With DFT-r2SCAN, we obtain for Ti₆Mn₂Sr₇BaO₂₄ [Amm2] a mean spins with what they induce (Mn) of 2.96 μB. With DFT-r2SCAN, we obtain for Fe₂Tl₃Cl₈ [P1̄] a mean spins with what they induce (Fe) of 4.49 μB. Calculations on CrMg₃N₃ [Cmcm] with DFT-r2SCAN yield a mean spins with what they induce (Cr) of 1 μB. Calculations on MnCo₃O₈ [R3̄m] with r²SCAN+U+rVV10 yield a mean spins with what they induce (Co) of 1 μB and a mean spins with what they induce (Mn) of 3 μB. With r²SCAN+U, we obtain for CrMgO₃ [P1̄] a mean spins with what they induce (Cr) of 2 μB. Calculations on MgGdCsS₃ [Cmcm] with r²SCAN+rVV10 yield a mean spins with what they induce (Gd) of 7 μB. With DFT-r2SCAN, we obtain for RuCoMn₄ [Cmmm] a mean spins with what they induce (Co) of 1.55 μB. Calculations on Mn₂KCs₃Cl₈ [P3̄m1] with r²SCAN+U+rVV10 yield a mean spins with what they induce (Mn) of 5 μB.